Formula  Case  Theory  Remark  Result
porous OSG (SiCOH) with CH3/Si = 2/3 (Si₂₇C₁₈O₄₅H₅₄ cell)  reaction Si-CH3 + HBr → Si-Br + CH4 of one molecule with one Si-CH3 bond, a single 1.84 Å bond, picked for its low product energy, between the attacked Si (bound to 3 O, 1 C) and the leaving C (bound to 3 H, 1 Si, angles to the bond 110°, 111°, 111°)  PBE0-D3(BJ) on r2SCAN+rVV10 geometries  the same calculation in r2SCAN+rVV10 missed its lab check on reaction energies; the glass is a bond-switching model  reaction energy E_rxn (w.r.t. the isolated molecule and bare glass, by-product outgassed, negative if downhill) -1.04 eV
reaction Ti(cyclo[CCHCHCHCH])(CH3)2(Cp)* → Ti(CH3)2(Cp)* + cyclo[CCHCHCHCH]* on Si-terminated C49-TiSi2(021) (axes a < c < b)  -  RPBE//rev-vdW-DF2  this method puts whole depositions too far uphill  Δ_rE for separately adsorbed species 0.44 eV
amorphous CaMgSi2O6  reaction Ca-O + NH3 → Ca-NH2 + H-O of one molecule with one Ca-O bond, lowest found in a search over such bonds  r2SCAN+rVV10  this method missed its lab check on reaction energies; a learned potential made the glass; the search is unsure in glasses with a metal; the attacked bond doesn't fully break  energy of the product minus that of the free molecule plus the empty glass 0.41 eV
the reaction SiCl3CH3* → SiCl2CH3* + Cl* on Co/Si-terminated CoSi2(110)  -  optB88-vdW//rev-vdW-DF2  not checked against measurements  Δ_rE for separately adsorbed species -0.66 eV
reaction ZrCp2Cl2* + H* → ZrCpCl2* + CpH* on Al-terminated D023-ZrAl3(110)  -  r2SCAN+rVV10//rev-vdW-DF2  this method puts whole depositions too far uphill  Δ_rE for separately adsorbed species -0.29 eV
reaction Ru(CH3NC(CH3)NCH2)(Me-amd)* → Ru(Me-amd)* + CH3NC(CH3)NCH2* on Al/Ru-terminated RuAl(110)  Me-amd: N,N'-dimethylacetamidinate  RPBE//rev-vdW-DF2  this method puts whole depositions too far uphill  Δ_rE for separately adsorbed species -0.40 eV
reaction SiH4* + F* → SiH3* + HF* on Si-terminated IrSi(011) (axes b < a < c) precovered with 5.1 F per nm²  simulation cell of 1.57 nm² in the surface plane  RPBE//rev-vdW-DF2  not checked against measurements; an adsorbed state may be short-lived; it may split as it lands; the surface itself rearranges; the layer rearranges into a higher form than its reference, and a lower one may exist  Δ_rE for separately adsorbed species -1.11 eV
reaction Al(CH3CH(CH2)CH3)2(dmap)* → Al(CH3CH(CH2)CH3)(dmap)* + CH3CH(CH2)CH3* on Al-terminated Ni2Al3(10-11)  dmap: 1-dimethylamino-2-propoxide  rev-vdW-DF2  this method puts whole depositions too far uphill  Δ_rE for separately adsorbed species -0.77 eV